DFT results

1. VZrInAl in P4mm: PET-OMAD-S (machine-learned potential) elastic stiffness coefficient c44 93.56 GPa, Poisson's ratio from the Hill-averaged bulk and shear moduli 0.295, polycrystalline P-wave velocity 5.281 km/s, shear sound speed (polycrystalline) 2.849 km/s, elastic Debye temperature θD 364.3 K
2. Ta3Sn in Pm-3n, +2% uniaxial strain along [111]: PET-OMat-S (machine-learned potential) E_strained − E_unstrained 1.917 meV/atom, uniaxial tensile stress (negative in compression) 1.738 GPa
3. RbIrS2 in P-3m1: LDA harmonic mean of the directional hole effective masses 0.859 m_e, modulus of rigidity (Hill average) 43.90 GPa, polycrystalline Young's modulus (Hill) 112.2 GPa, elastic stiffness coefficient c11 168.2 GPa, elastic stiffness coefficient c12 62.98 GPa
4. CaSc2FeSe6 in R-3: mTASK electronic DOS in a window of about ±0.2 eV centered on the Fermi energy 0.529 states/eV per atom, spin polarisation of the electronic states near the Fermi level 15.45 %, largest on-site spin moment 3.940 μB
5. ZrCu6Al in P4/mmm, in the ZrPt6Al lattice: PBEsol B0 66 GPa
6. BaCaSn2O6 in P4/mmm: MACE-MPA-0 (machine-learned potential) ΔEf -2.28 eV/atom
7. hexagonal-diamond Ge: r²SCAN frequency of the lowest Γ-point optical mode (negative values denote imaginary frequencies) 58.53 1/cm
8. NaCd2AlTe4 in I-42m: PBEsol (remark: without LO-TO splitting) maximum zone-center phonon frequency (no LO-TO splitting) 307 1/cm
9. Kr in Im-3m, at 3 GPa: HSE06+D3 V/N 35.7 Å³/atom
10. SrTa2P2O11 in Cm: HSE06 V/N 13.9 Å³/atom
11. BaSr2CaS4 in Cmmm: PBEsol+D3 V/N 26.4 Å³/atom
12. LaTiAl2O6 in P4/mmm, in the LaYAl2O6 lattice: r²SCAN net magnetization 0.10 μ_B/atom
13. BiSbSe3 in P2_1/m: AM05 ΔEf -0.31 eV/atom
14. Ba3Sc4O9 in R-3: HSE06 theoretical Eg 5.26 eV
15. B2In3N4P in I-4m2: rMS-RPBEl V/N 12.9 Å³/atom
16. AgCu2GaTe4 in I-42m: SevenNet-0 (machine-learned potential) frequency of the lowest Γ-point optical mode (negative values denote imaginary frequencies) 30.29 1/cm